r²SCAN+SOC predicts that Ba₃Mg₃In₂Ga in P-62m ((11-20) biaxial strain, ε = +3%) (remark: doubtful) has an elastic strain energy of 7.724 meV atom⁻¹.

DFT-r2SCAN predicts that In6PAs5 in C222 (+3% biaxial strain in the (100) plane) has an elastic strain energy of 11.74 meV atom⁻¹ and a mean in-plane stress (negative in compression) of 2.167 GPa.

PET-OMAD-S (machine-learned potential) gives LiCo2SbSe4 in I-42m (-1.5% biaxial strain in the (001) plane) an elastic strain energy of 1.070 meV atom⁻¹ and a mean in-plane stress (negative in compression) of -0.498 GPa.

MACE-MPA-0 (machine-learned potential) gives BaSnCuSe₃ in P2₁/m ((010) biaxial strain, ε = -2%) an elastic strain energy of 4.161 meV atom⁻¹ and a mean in-plane stress (negative in compression) of -1.193 GPa.

PET-MAD-S 1.6 (machine-learned potential) predicts that CdO in Fm-3m (+2% (001) biaxial strain, out-of-plane dimension fixed) has an elastic strain energy of 10.04 meV atom⁻¹ and a mean in-plane stress (negative in compression) of 5.814 GPa.

PET-OMat-S (machine-learned potential) predicts that TaRhAu in I4mm (-3.6% (001) biaxial strain, out-of-plane dimension fixed) has an elastic strain energy of 70.78 meV atom⁻¹ and a mean in-plane stress (negative in compression) of -20.92 GPa.

MACE-MPA-0 (machine-learned potential) gives ScIn₃AlN₅ in Imm2 ((001) biaxial strain, ε = +2%) an elastic strain energy of 4.233 meV atom⁻¹ and a mean in-plane stress (negative in compression) of 2.257 GPa.

EAM (force field) gives AgCu in P4/mmm (uniaxial ε_[110] = -2.25%, ε_⊥ = 0) an elastic strain energy of 4.672 meV atom⁻¹ and a uniaxial stress (tension positive) of -4.658 GPa.

vdW-DF-cx gives Mg₄CuGa in I422 ((110) biaxial strain, ε = +2.4%) (remark: doubtful) an elastic strain energy of 6.808 meV atom⁻¹.

MACE-MPA-0 (machine-learned potential) predicts that Fe₆PtPdNi₂ in P4mm ((001) biaxial strain, ε = -1.5%) has an elastic strain energy of 1.263 meV atom⁻¹ and a mean in-plane stress (negative in compression) of -1.080 GPa.

DFT-PBEsol gives Ba₂TlPCl₂ in P-6m2 (ε_[1-100] = -2.25%, uniaxial) an elastic strain energy of 1.675 meV atom⁻¹ and a uniaxial stress (tension positive) of -0.639 GPa.

SevenNet-l3i5 (machine-learned potential) predicts that ordered Zr₀.₅Ti₀.₅O₂ in Pmmm (uniaxial ε_[010] = +2.4%, ε_⊥ = 0) has an elastic strain energy of 8.591 meV atom⁻¹ and a uniaxial stress (tension positive) of 9.165 GPa.